1. RbVBr₆ (space group F4̄3m, no. 216), uniaxial strain ∥ [001]: +1.5%: HSE cell volume per atom 37.3 Å³/atom
2. LiH3NBr (space group P21): PBEsol+D3(BJ) (remark: doubtful: it includes the strain energy of another functional's geometry) ΔH_f -0.90 eV atom⁻¹